Calculated properties

## amorphous In-Zn oxide (In:Zn = 2:1), O atom (bonded to 2 In and 1 Zn; 3.24 Å from the defect) at an O vacancy (charge 0; the missing O was bonded to 4 In; nearest metals In at 1.7 Å, In at 2.4 Å, In at 2.5 Å, In at 2.8 Å and Zn at 3.7 Å)
r²SCAN results
remark: not checked against measurements; a learned potential made the glass; includes a lasting rearrangement of the glass; with the core hole its sign may differ
initial-state chemical shift of the O 1s binding energy from its mean in the defect-free film: 0.44 eV
O 1s binding energy shift in the initial-state approximation, relative to the same atom without the defect: 0.40 eV

## gas-phase dissociative electron attachment e⁻ + TeH(NHtBu) → TeH⁻ + NHtBu
ωB97M-V//ωB97X-D3(BJ) results
remark: not checked against measurements
reaction threshold energy from thermochemistry at 0 K: -0.06 eV

## titanium monosilicide (TiSi) (#62), Ti–Si vacancy pair
r²SCAN results
remark: not checked against measurements; uses lower magnetic states in which it wasn't relaxed; the path runs obliquely to this direction
migration volume ΔVm along [001]: 1.2 Å3
Vineyard prefactor of the jump rate, c-axis hop: 25 THz
magnitude of the imaginary frequency at the saddle point along c: 3.0 THz

## MoP (P-6m2), Cl trapped at a vacancy of Mo, Cl next to 2 Mo and 6 P, including the vacancy's formation, Cl taken from Cl2 gas, removed Mo referred to the pure element
PBEsol on rescaled r2SCAN geometries results
remark: not checked against measurements
dissolution energy neglecting zero-point vibrations: 4.94 eV
impurity solution energy after r2SCAN zero-point correction: 4.98 eV

## diamond (carbon), beryllium–vacancy pair (Be_{C}–V_{C}), charge -2, spin 1, about C3v symmetry, nucleus: C with 4 C at 1.51 to 1.55 Å, 1.51 Å from the atom with the most spin, mean of 6 alike
r2SCAN on HSE06 geometries results
remark: in a test radical the isotropic part was over 25% off the all-electron value
¹³C isotropic hyperfine parameter a_iso: -6.63 MHz
¹³C anisotropic hyperfine parameter b (A∥ = a + 2b): 1.05 MHz

## decomposition of chemisorbed or physisorbed COH to surface-bound CO and H on Si/Ti-terminated Ti5Si3(0001)
r2SCAN+rVV10//rev-vdW-DF2 results
remark: the same calculation in rev-vdW-DF2 missed its lab check; run without spin, with rev-vdW-DF2's change with spin added; the program warned about an electronic state
Ea from the adsorbed reactant: 0.36 eV

## solution-phase reaction H2O2 + SiF2(OH)(GeH3) → H2O + SiF2(OH)(OGeH3) (solvent: water), solutes in molecular (undissociated) form, 1 M in pure water, implicit solvation only
PBE0-D3(BJ)/SMD//B3LYP-D4 results
remark: checked against only a few measurements
free-energy change ΔG from reactants to products at 25 °C: -452.7 kJ/mol

## amorphous indium gallium zinc oxide with an atomic ratio of In:Ga:Zn = 4:1:1, O atom (bonded to 2 In and 1 Ga; 2.48 Å from the defect) at an O vacancy (charge +2; the missing O was bonded to 2 In and 1 Ga; nearest metals Ga at 2.2 Å, In at 2.3 Å, In at 2.4 Å, Zn at 3.0 Å and In at 3.0 Å)
r²SCAN results
remark: such values missed their lab check; a learned potential made the glass; includes a lasting rearrangement of the glass
¹⁷O QCC (C_Q): 4.95 MHz
η (EFG): 0.39

## wurtzite aluminum nitride (#186), carbon-for-nitrogen substitution complexed with a carbon-for-nitrogen substitution (C_{N}–C_{N}), energetically preferred configuration in each charge state
HSE results
remark: not checked against measurements
change in defect formation energy at -1.5% volumetric strain under hydrostatic deformation, charge state 0: 104 meV
change in defect formation energy at +1.5% volumetric strain under hydrostatic deformation, charge state 0: -110 meV
formation enthalpy change of the defect in charge state 0 with -2% equibiaxial strain in the (001) plane: 486 meV
formation enthalpy change of the defect in charge state 0 with +2% equibiaxial strain in the (001) plane: -472 meV
change in defect formation energy at -1% strain under uniaxial stress along [100] for charge state 0, most favorable orientation: 76 meV
change in defect formation energy at +1% strain under uniaxial stress along [100] for charge state 0, most favorable orientation: -102 meV

## HfF4(100) with one added HfF4 unit, ligand transfer F* + Sn(acac)2 → acac* + SnF(acac), which hands acac to the added Hf atom (originally bonded to 6 F), 1.52 nm² cell
RPBE//r2SCAN+rVV10 results
remark: not checked against measurements
E_ads before reaction (negative = bound): -0.26 eV
reaction energy from the separated reactants to the separated products: -0.73 eV
energy of the adsorbed products relative to the separated reactants, before desorption: -0.83 eV
E_des of the gaseous product: 0.09 eV
E_rxn for the most stable form of the surface found, isolated reactants to isolated products: -1.08 eV

## tantalum nitride (TaN) (#225), freestanding 2.92-nm-thick (111)-oriented thin film, 23-atomic-layer slab, Ta termination on both surfaces, 300 K, current ∥ [1-21]
PBEsol + non-self-consistent spin-orbit coupling on rescaled r2SCAN geometries results
remark: not checked against measurements
ballistic conductance per unit width for a Fermi level shift of -0.2 eV: 31.9 G₀/nm
ballistic conductance per unit width for a Fermi level shift of -0.1 eV: 32.1 G₀/nm
ballistic conductance per unit width for a Fermi level shift of +0.1 eV: 32.7 G₀/nm
ballistic conductance per unit width for a Fermi level shift of +0.2 eV: 34.7 G₀/nm

## monoclinic zirconia, chlorine-for-oxygen substitution complexed with a hafnium-for-zirconium substitution (Cl_{O}–Hf_{Zr}), charge 0, spin 1/2, on the O site with 3 Zr at a mean 2.09 Å, about C1 symmetry, nucleus: Zr with 7 O at 2.06 to 2.29 Å, 5.58 Å from the atom with the most spin
PBEsol on HSE06 geometries results
remark: hardly checked against measurements for such a metal; much of the isotropic part may be the PAW potential's error; the isotropic part is numerically unsure by about 3 MHz; the orbital term is left out, and may be large; the isotropic part lacks core polarization
isotropic component of the ⁹¹Zr hyperfine tensor: -7.08 MHz

## amorphous In-Zn oxide (In:Zn = 5:1), O atom (bonded to 3 In and 1 Zn; to 4 In without the defect; 2.80 Å from the defect) at an O vacancy (charge +2; the missing O was bonded to 1 In and 2 Zn; nearest metals In at 2.2 Å, Zn at 2.3 Å, Zn at 2.5 Å, In at 3.2 Å and In at 3.7 Å)
r²SCAN results
remark: such values missed their lab check; a learned potential made the glass; the sign means little, as η is near 1
¹⁷O QCC (C_Q): 3.06 MHz
η (EFG): 0.96

## 3-layer stack of α-In2Se3-type In2S3 (fourfold side up) in AcBbA BaCcB CbAaC stacking, stacking sequence read from the bottom up, capital letters denote anions
LDA results
remark: not checked against measurements; rough, as the gap is nearly or fully closed; the LDA lacks long-range dispersion
interlayer binding energy per interface: 11.16 meV/Å²

## initially clean Cu2O(111) with 7.3 adsorbed HCl molecules per nm², reaction HCl(g) → HCl(surface, split or whole), cell area 1.24 nm²
RPA@PBEsol//r2SCAN+rVV10 results
remark: not checked against measurements; a rebuilt layer, which a real surface needn't reach
mean energy of reaction for building up this coverage from zero: -1.39 eV

## amorphous In-Ga oxide (In:Ga = 1:1), O atom (neighbours In at 2.04 Å (which has 5 O), In at 2.07 Å (5 O), In at 2.10 Å (5 O); 2.58 Å from the defect) at an O vacancy (charge +2; the missing O was bonded to 3 In and 1 Ga; nearest metals In at 2.4 Å, In at 2.5 Å, Ga at 2.7 Å, In at 2.7 Å and Ga at 3.2 Å)
LAK on r2SCAN geometries results
remark: such values missed their lab check; a learned potential made the glass; the structure isn't a minimum in HSE06
¹⁷O QCC (C_Q): 5.33 MHz
η (EFG): 0.19

## a free-standing (110) film of 4 cation layers cut from rutile (P42/mnm) SnO2, 2×1 cell, with 2 × (O added as a peroxide) on each face per 43 Å² cell
r2SCAN+rVV10 results
remark: not checked against measurements
surface stress σs parallel to the 6.40 Å side of the cell (+ tensile, − compressive): 0.23 N/m
surface stress perpendicular to the 6.40 Å cell edge (tensile positive): 6.23 N/m
unsigned shear surface stress along the cell's 6.40 Å side: 0.00 N/m

## amorphous indium gallium zinc oxide with an atomic ratio of In:Ga:Zn = 10:1:1, O atom (neighbours Ga at 1.88 Å (which has 4 O), In at 2.10 Å (6 O), In at 2.25 Å (5 O), Zn at 2.44 Å (5 O); 3.33 Å from the defect) at an O vacancy (charge +2; the missing O was bonded to 3 In and 1 Ga; nearest metals Ga at 2.0 Å, In at 2.3 Å, In at 2.4 Å, In at 2.9 Å and In at 3.5 Å), 1 eV line broadening, absolute energy scale set by the measured peak of ZnO
LAK with a full core hole on r2SCAN geometries results
remark: such values missed their lab check; a learned potential made the glass; includes a lasting rearrangement of the glass
O K-edge XANES onset energy at σ = 0.25 Mb: 531.71 eV
O K-edge XAS centroid (528–548 eV): 538.15 eV
1st peak energy in O K-XANES (of 3 peaks): 533.7 eV
O K-edge absorption peak energy (2nd of 3 peaks): 535.0 eV
energy of the 3rd of 3 absorption maxima at the oxygen K edge: 537.3 eV

## ZrO2 in the tetragonal P42/nmc structure with Nd replacing 6.25% of the cations, charge-balanced by vacancies on 1.56% of the O sites, Zr30Nd2O63 SQS supercell, one configuration, matched to the polar phase's (111) plane at 0% biaxial strain, own lowest-energy orientation
r²SCAN results
remark: the same calculation in r2SCAN+rVV10 missed its lab check; the tetragonal cell is distorted, and is tetragonal only on average
energy relative to the polar o-phase (Pca2_1) film: 3.7 meV per formula unit

## α-cristobalite SiO2(101) with 4.9 single silanols per nm², etch step (*NH)Si(CH3)3 + HF(g) + H2O(g) → *NH2 + H2O(g) + SiF(CH3)3(g) (HF breaking the last Si-N back bond, with H2O as the proton's relay), 1.63 nm² cell
r2SCAN+rVV10 results
ZPE(TS) − ZPE(adsorbed reactant): 0.00 eV
ΔZPE (separated reactants → TS): 0.20 eV
ZPE correction to the reaction energy (separated reactants → separated products): 0.09 eV

## V_O near the interface of orthorhombic Hf0.5Zr0.5O2 with its (100) face on amorphous Al2O3, 0.1 Å from interface 2 in a-Al2O3, coordinated by 2 Al, 1 Hf and 1 Zr
TASK results
remark: one site in one model; shallow levels aren't counted; a lower structure may be missing; a broken-symmetry spin state
preferred charge state with EF at the top of the valence band of orthorhombic Hf0.5Zr0.5O2: 2 e
stable charge state with the Fermi level at the CBM of orthorhombic Hf0.5Zr0.5O2: -2 e

## model-3 C adatom dangling bond at a hollow site, backed by three Si, near the SiO2 interface on polar 4H-SiC, 0.5 Å into the amorphous SiO2 from interface 1, the Si face, (0001), of 4H-SiC against SiO2, total charge 0, reaction: C• + H2 → C-H + H
LC-ωPBE results
remark: one path at one site in one model; the products have a lower arrangement; the same calculation in HSE06 missed its lab check
reverse barrier: 0.61 eV

## amorphous Ta50N32O18 with one added K atom, inserted into the largest voids, then relaxed, average over sites
r²SCAN results
remark: not checked against measurements; a learned potential made the glass; the glass settled further at some sites
E_sol vs. bulk K: -0.17 eV

## a-InGaO (In:Ga = 1:5), O atom (bonded to 3 Ga; 2.88 Å from the defect) (the lower in shift of 2 such) at an O vacancy holding two H (charge 0; as two H on metals; the missing O was bonded to 3 Ga; nearest metals Ga at 1.9 Å, Ga at 1.9 Å, Ga at 2.1 Å, Ga at 3.1 Å and Ga at 3.6 Å)
r²SCAN results
remark: not checked against measurements; a learned potential made the glass; with the core hole its sign may differ
initial-state chemical shift of the O 1s binding energy from its mean in the defect-free film: -0.05 eV
O 1s binding energy shift in the initial-state approximation, relative to the same atom without the defect: -0.12 eV

## a-InGaO (In:Ga = 2:1), O atom (bonded to 3 In and 1 Ga; 3.24 Å from the defect) at an O vacancy (charge 0; the missing O was bonded to 2 In and 1 Ga; nearest metals Ga at 1.6 Å, In at 2.0 Å, In at 2.6 Å, In at 3.1 Å and In at 3.4 Å)
r²SCAN results
remark: such values missed their lab check; a learned potential made the glass
¹⁷O QCC (C_Q): 1.72 MHz
η (EFG): 0.86

## hydrogen interstitial (H_i) in the vicinity of the monolayer MoS2/a-Al2O3 interface, 2.4 Å into the amorphous Al2O3 from interface 1, bonded to 1 O at charge +1, bonded to 1 H at charge -1, Fermi level at the VBM of monolayer MoS2, against H2 molecules
r2SCAN+rVV10 results
remark: one site in one model; not checked against measurements
defect formation energy in charge state 0: 2.12 eV

## a-GaZnO (Ga:Zn = 1:5), Zn atom (neighbours O at 1.96, 1.96, 2.00 and 2.17 Å; nearest metal Zn at 2.77 Å), pristine, quenched model 7
r²SCAN results
remark: not checked against measurements; a learned potential made the glass
initial-state chemical shift of the Zn 1s binding energy from its mean in the defect-free film: 0.08 eV

## adsorbed atomic H on Al-terminated RuAl(100) precovered with 16.7 × 10¹⁴ O atoms/cm², A = 1.07 nm²
rev-vdW-DF2 results
remark: the surface itself rearranges; the layer rearranges into a lower form than its reference; the layer has a lower arrangement that the search missed
adsorbate net charge from Bader charge analysis: -0.32 e
Δφ on adsorption: -0.25 eV
wavenumber of the stiffest harmonic adsorbate mode: 1314 cm^-1

## a-InZnO (In:Zn = 1:2), O atom (bonded to 1 In and 2 Zn at 1.94 to 2.10 Å), pristine, quenched model 6
LAK on r2SCAN geometries results
remark: such values missed their lab check; a learned potential made the glass
¹⁷O QCC (C_Q): 3.28 MHz

## a-GaZnO (Ga:Zn = 1:1), O atom (neighbours Ga at 1.79 Å (which has 4 O), Ga at 1.80 Å (4 O)), defect-free melt-quenched model 8, after rearrangement to a lower-energy configuration, 1 eV broadening, energies calibrated against the measured peak of ZnO
r2SCAN with half a core hole results
remark: not checked against measurements; a learned potential made the glass
O K-edge absorption cross section at the 1st of 4 peaks: 0.76 Mb
oxygen K-edge photoabsorption cross section at peak 2 of 4: 1.01 Mb
O K-edge XANES peak cross-section (peak 3 of 4): 0.44 Mb
O K-edge XAS intensity at the top of peak 4 of 4 (as a cross section): 0.48 Mb

## FeF3 in its bulk form (R-3c), etch reaction FeF3(s) + HCl(g) → FeF2Cl(g) + HF(g)
r2SCAN+rVV10 results
overall reaction energy per atom removed: 2.66 eV

## amorphous-phase InGaZnO4, O atom (bonded to 1 In, 1 Ga and 1 Zn; 3.94 Å from the defect) at an O vacancy (charge +2; the missing O was bonded to 4 Zn; nearest metals Zn at 2.3 Å, Zn at 2.4 Å, Zn at 2.4 Å, Zn at 3.3 Å and Zn at 3.4 Å)
HSE06 on r2SCAN geometries results
remark: such values missed their lab check; a learned potential made the glass
¹⁷O QCC (C_Q): 4.94 MHz